Calculated properties

[r²SCAN] CdHgS2 (R3m), pressurized to 4.5 GPa: theoretical band gap = 0.54 eV